{"formula": "zinc blende ZnTe", "case": "interstitial Pt atom (Pt_i)", "xc": "DD-RSH-CAM", "remark": "a lower state may be missing; a charge may not be stable; this method missed its lab check on levels", "emission bandwidth at 300 K for electron capture by a center of charge +1 [eV]": 0.23}
{"formula": "CaF2", "sg": "Fm-3m", "case": "Nb on Ca's site", "xc": "DD-RSH-CAM", "emission linewidth at 300 K for hole capture by the +1 charge state [eV]": 0.92}
{"formula": "sphalerite (zinc sulfide)", "case": "vanadium-for-Zn substitution", "xc": "DD-RSH-CAM", "remark": "this method missed its lab check on levels", "emission linewidth at 300 K for hole capture by the 0 charge state [eV]": 0.41}
{"formula": "B-niobium pentoxide", "case": "vanadium-for-Nb substitution", "xc": "DFT-HSE06", "remark": "this method missed its lab check on levels", "emission linewidth at 300 K for hole capture by the -1 charge state [eV]": 0.74}
{"formula": "GaAl3P4", "sg": "P-43m", "case": "Cr on Ga's site, an ordered alloy", "xc": "DD-RSH-CAM", "remark": "this method missed its lab check on levels", "emission bandwidth at 300 K for electron capture by a center of charge 0 [eV]": 0.29}
{"formula": "CdMg3Te4", "sg": "P-43m, no. 215", "case": "Pt-for-Mg substitution (PtMg), alloy with ordered site occupancies", "xc": "DFT-HSE06", "emission linewidth at 300 K for hole capture by the -1 charge state [eV]": 0.29}
{"formula": "ferroelectric lithium tantalate", "sg": "R3c, no. 161", "case": "Pd-for-Li substitution (PdLi)", "xc": "DFT-HSE06", "remark": "a charge may not be stable", "emission bandwidth at 300 K for electron capture by a center of charge +2 [eV]": 0.80}
{"formula": "Al8SbAs7", "sg": "F-43m, #216", "case": "Bi at the Al position, ordered alloy, 16e, As×4 at 2.48 Å on average", "xc": "DD-RSH-CAM", "emission bandwidth at 300 K for electron capture by a center of charge +1 [eV]": 0.22}
{"formula": "rhombohedral BaTiO3", "sg": "R3m", "case": "Ni on Ba's site", "xc": "DD-RSH-CAM", "remark": "this method missed its lab check on levels", "emission bandwidth at 300 K for electron capture by a center of charge +1 [eV]": 0.78}
{"formula": "zinc orthostannate", "sg": "P4122, no. 91", "case": "Li-for-Zn substitution (LiZn), Wyckoff 4a site, 6-fold coordinated by O, mean neighbour distance 2.12 Å", "xc": "DD-RSH-CAM", "remark": "this method missed its lab check on levels", "emission bandwidth at 300 K for electron capture by a center of charge 0 [eV]": 0.73}
{"formula": "InAl3As4", "sg": "P-43m", "case": "K on In's site, an ordered alloy", "xc": "DFT-HSE06", "emission bandwidth at 300 K for electron capture by a center of charge -1 [eV]": 0.24}
{"formula": "orthorhombic Sb2Se3", "sg": "Pnma", "case": "Ti on Sb's site, on the 4c site with 5 Se neighbours at a mean 2.84 Å", "xc": "DD-RSH-CAM", "remark": "a lower state may be missing; this method missed its lab check on levels", "emission bandwidth at 300 K for electron capture by a center of charge +1 [eV]": 0.33}
{"formula": "Al3InP4", "sg": "P-43m, no. 215", "case": "C-for-In substitution (CIn), alloy with ordered site occupancies", "xc": "DFT-HSE06", "remark": "a charge may not be stable; this method missed its lab check on levels", "emission linewidth at 300 K for hole capture by the 0 charge state [eV]": 0.52}
{"formula": "monoclinic As2Se3", "sg": "P21/c", "case": "Au on As's site, on the 4e site with 3 Se neighbours at a mean 2.43 Å", "xc": "DFT-HSE06", "remark": "a lower state may be missing", "emission bandwidth at 300 K for electron capture by a center of charge 0 [eV]": 0.27}
{"formula": "MgSe4Zn3", "sg": "P-43m, no. 215", "case": "Bi-for-Zn substitution (BiZn), alloy with ordered site occupancies", "xc": "DD-RSH-CAM", "remark": "a lower state may be missing", "emission linewidth at 300 K for hole capture by the 0 charge state [eV]": 0.49}
{"formula": "alpha-gallium oxide", "sg": "R-3c, no. 167", "case": "Rh-for-Ga substitution (RhGa)", "xc": "DD-RSH-CAM", "emission bandwidth at 300 K for electron capture by a center of charge +1 [eV]": 0.66}